## NdBiAl2O6 [R3], gap: G0W0
derived from HSE06, and from the Bethe-Salpeter equation (on r2SCAN's bands, from G0W0's gap), with any spin-orbit correction results
spin-orbit-corrected transition energy of the lowest dipole-allowed exciton: 4.18 eV

## Ba₂ZnGe₂O₇ [P4̄2₁m, #113]
the Bethe-Salpeter equation (on r2SCAN's bands, from G0W0's gap), with any spin-orbit correction results
spin-orbit-corrected transition energy of the lowest dipole-allowed exciton: 5.52 eV

## Na3NdBr6 [R-3], gap: G0W0
derived from HSE06, and from the Bethe-Salpeter equation (on r2SCAN's bands, from G0W0's gap), with any spin-orbit correction results
spin-orbit-corrected transition energy of the lowest dipole-allowed exciton: 5.76 eV

## CaFe2O4-type monocalcium gallate
derived from HSE06, and from the Bethe-Salpeter equation (on r2SCAN's bands, from G0W0's gap), with any spin-orbit correction results
spin-orbit-corrected transition energy of the lowest dipole-allowed exciton: 5.60 eV

## (C₆H₁₆O₂N₄)F₂ [P2₁/c, #14], gap: G0W0
derived from HSE06+D3, and from the Bethe-Salpeter equation (on r2SCAN's bands, from G0W0's gap), with any spin-orbit correction results
spin-orbit-corrected transition energy of the lowest dipole-allowed exciton: 5.82 eV

## tetragonal perovskite barium titanium oxide
derived from HSE06, and from the Bethe-Salpeter equation (on r2SCAN's bands, from G0W0's gap), with any spin-orbit correction results
spin-orbit-corrected transition energy of the lowest dipole-allowed exciton: 3.57 eV

## alpha-trilithium borate
derived from the Bethe-Salpeter equation (on r2SCAN's bands, from G0W0's gap), with any spin-orbit correction results
spin-orbit-corrected transition energy of the lowest dipole-allowed exciton: 8.37 eV

## ZnScGaO₄ [P4₁22, #91], gap: G0W0
derived from HSE06, and from the Bethe-Salpeter equation (on r2SCAN's bands, from G0W0's gap), with any spin-orbit correction results
spin-orbit-corrected transition energy of the lowest dipole-allowed exciton: 5.38 eV